First-principles data

crystal  symmetry  system  method  remark  result  observed
Y₄Ni₃Pt intermetallic  P4/mmm  -  OFR2  -  DOS near EF (about ±0.2 eV) 0.636 states/eV per atom  -
MnFeIr₂Co₂Ga₂  P4̄m2  -  BEEF-vdW  -  DOS near EF (about ±0.2 eV) 0.314 states/eV per atom; spin polarization near the Fermi level 55.59 %; largest atomic spin magnetic moment 3.249 μ_B  -
titanium vanadium indium carbide TiV₃In₂C₂  P3m1  -  AM05  -  DOS near EF (about ±0.2 eV) 0.626 states/eV per atom  -
CsRbBi₃ intermetallic  Fmmm  on the lattice of CsKBi3  DFT (LDA)  -  DOS near EF (about ±0.2 eV) 0.298 states/eV per atom  -
In4BP5  R3m  -  r2SCAN+SOC  -  DOS near EF (about ±0.2 eV) 0.026 states/eV per atom  -
hafnium vanadium nitride HfV₂N  P4/nmm  -  DFT-PBEsol  -  DOS near EF (about ±0.2 eV) 0.809 states/eV per atom  -
Mo₂Ru₃Co₃ intermetallic  Amm2  -  TM  -  DOS near EF (about ±0.2 eV) 0.814 states/eV per atom  -
InGa3N3Sb  Cm  +2.4% biaxial strain in the (001) plane  DFT-PBEsol  doubtful  DOS near EF (about ±0.2 eV) 0.162 states/eV per atom; E_strained − E_unstrained 5.246 meV atom⁻¹  -
NbC  P-6m2  +1.6% uniaxial strain along [0001], other dimensions held  SCAN  -  DOS near EF (about ±0.2 eV) 0.816 states/eV per atom; mean Fermi speed 3.667 10⁵ m/s  -
VFeCoAg intermetallic  Pmmm  -  DFT (LDA)  doubtful  DOS near EF (about ±0.2 eV) 0.881 states/eV per atom; mean Fermi speed 1.880 10⁵ m/s; spin polarization near the Fermi level -81.64 %; largest atomic spin magnetic moment 1.375 μ_B  -
L10 NiFe  P4/mmm  +2.25% uniaxial strain along [110]  LDA (VWN)  -  DOS near EF (about ±0.2 eV) 0.703 states/eV per atom; mean Fermi speed 4.211 10⁵ m/s; spin polarization near the Fermi level -25.09 %; largest atomic spin magnetic moment 2.501 μ_B  unstrained Fe0.5Ni0.5 (alloy, Fm-3m): ordered moment 2.54 μB (single crystal, for Fe, 300 K, disordered, neutron scattering)
InBN₂  P3̄m1  -  DFT-PBEsol  -  DOS near EF (about ±0.2 eV) 0.234 states/eV per atom  -
MnP-type iridium monosilicide  -  -  hybrid DFT (HSE06)  -  DOS near EF (about ±0.2 eV) 0.256 states/eV per atom  -
Y₂WMoSi₂C  Cm  +2% uniaxial strain along [001], other dimensions held  SCAN  -  DOS near EF (about ±0.2 eV) 0.245 states/eV per atom  -
IrCuAl intermetallic  Imma  on the lattice of CoCuAl  MS-PBEl  -  DOS near EF (about ±0.2 eV) 0.659 states/eV per atom  -
VMo₂SiN₂  P4mm  -  BEEF-vdW  -  DOS near EF (about ±0.2 eV) 0.648 states/eV per atom  -
thulium lead carbide Tm₃PbC  Pm3̄m  -  DFT-PBEsol  -  DOS near EF (about ±0.2 eV) 4.564 states/eV per atom; spin polarization near the Fermi level -94.75 %; largest atomic spin magnetic moment 1.473 μ_B  -
PtCo₄Pd intermetallic  P3m1  -  DFT-PBEsol  -  DOS near EF (about ±0.2 eV) 0.831 states/eV per atom; spin polarization near the Fermi level -56.94 %; largest atomic spin magnetic moment 1.799 μ_B  -
Nb4Cr  I4/m  -  DFT (r2SCAN)  -  DOS near EF (about ±0.2 eV) 1.219 states/eV per atom  -
NbCu₂ intermetallic  Fd3̄m  -  r2SCAN-L  doubtful: the cell isn't fully relaxed  DOS near EF (about ±0.2 eV) 0.865 states/eV per atom; spin polarization near the Fermi level -11.26 %; largest atomic spin magnetic moment 0.746 μ_B  -
FeRu6Sb  P4/mmm  -  DFT-PBEsol  -  DOS near EF (about ±0.2 eV) 1.107 states/eV per atom  -
FeIr₇ intermetallic  Fm3̄m  -  WC  not the ground state  DOS near EF (about ±0.2 eV) 1.091 states/eV per atom; spin polarization near the Fermi level 25.60 %; largest atomic spin magnetic moment 2.681 μ_B  -
Au₂Pb₅ intermetallic  R3̄m  -  r2SCAN+SOC  -  DOS near EF (about ±0.2 eV) 0.490 states/eV per atom  -
PtPd2Cu  P4/mmm  -  hybrid DFT (HSE06)  -  DOS near EF (about ±0.2 eV) 0.674 states/eV per atom; mean Fermi speed 5.097 10⁵ m/s  -
Hf₄MnFe₃ intermetallic  P4/mmm  at 2 GPa  hybrid DFT (HSE06)  -  DOS near EF (about ±0.2 eV) 0.222 states/eV per atom; spin polarization near the Fermi level -41.46 %; largest atomic spin magnetic moment 1.121 μ_B  -
Fe₃CoPdCu intermetallic  P3m1  -  MS-PBEl  -  DOS near EF (about ±0.2 eV) 0.711 states/eV per atom; spin polarization near the Fermi level -60.94 %; largest atomic spin magnetic moment 2.782 μ_B  -
Mg₈Al intermetallic  I4/mmm  -  DFT (LDA)  -  DOS near EF (about ±0.2 eV) 0.380 states/eV per atom  -
Fe₂PdPt₆ intermetallic  C2/m  -  HISS  -  DOS near EF (about ±0.2 eV) 0.395 states/eV per atom; spin polarization near the Fermi level -42.12 %; largest atomic spin magnetic moment 3.794 μ_B  -
dizirconium carbide  P3̄m1  -  DFT (LDA)  -  DOS near EF (about ±0.2 eV) 0.738 states/eV per atom; mean Fermi speed 2.814 10⁵ m/s  -
NbAl3  Pm-3m  -  DFT (r2SCAN)  -  DOS near EF (about ±0.2 eV) 0.500 states/eV per atom; mean Fermi speed 5.589 10⁵ m/s  -
Ti₃Ga intermetallic  I4/mmm  +3% biaxial strain in the (001) plane  DFT (LDA)  -  DOS near EF (about ±0.2 eV) 1.078 states/eV per atom; mean Fermi speed 2.263 10⁵ m/s  -
TaW₆Al intermetallic  P4/mmm  -  rSCAN  -  DOS near EF (about ±0.2 eV) 0.699 states/eV per atom  -